First-principles data

compound & symmetry & theory & result \\
\hline
RbLiPtCl6 & P312 & r²SCAN+rVV10 & in-plane electron effective mass m*ab 8.8 mₑ; c-axis electron effective mass 7.3 mₑ \\
C₈H₁₁N₃O₄Zn & P1̄ & r²SCAN+rVV10 & me* at 19° from [011] 8.3 mₑ; effective electron mass at 12° to the a direction 16 mₑ; me* at 19° from [011̄] 50 mₑ \\